formula  space group  functional  theoretical E$_{g}$ (direct) [eV]
monoclinic Hg$_{2}$AsP$_{2}$Br  C2/c  r2SCAN+rVV10  1.53